Simulation summary

[GGA-PBE] tungsten oxide WO3 (Pbca), +2% uniaxial strain along [001], other dimensions held: average electron effective mass = 0.37 m_e; vs measured: unstrained WO3 (P21/c): electron mass 0.9 m_e (298 K, approximate value)
[r²SCAN] Hg2O (Pn-3m) (remark: doubtful): density of states within about 0.2 eV of the Fermi energy = 0.277 states/eV per atom